First-principles data

Q: What does PBEsol ΔSCF on r²SCAN+rVV10 geometries give for a surface W atom (bonded to 10 W, and to Cl of the adsorbate; level with the adsorbate-free surface's top heavy atom; one of 2 alike) beside reacted SiCl2 (split into ClSi (on W) and Cl (on W)) on clean (110) surface of tungsten (surface coverage 0.88 nm⁻²) (remark: its lab check passed, but had no case like this; other products may be lower)?
A: The core-level W 4f7/2 binding energy (from the Fermi level, calibrated to one measured line) is 31.24 eV and the core-level W 4f7/2 binding-energy shift (relative to the substrate's own line) is -0.16 eV.